Calculated properties

MnPt7 [R-3m] by GGA-PBEsol => elastic stiffness c44 78.62 GPa, maximum zone-centre vibrational frequency of the computational cell 206.6 cm⁻¹, maximum site-projected spin moment 3.943 μ_B, ν (Hill average) 0.353, longitudinal sound velocity vl (polycrystalline) 4.378 km/s, vt (polycrystal) 2.084 km/s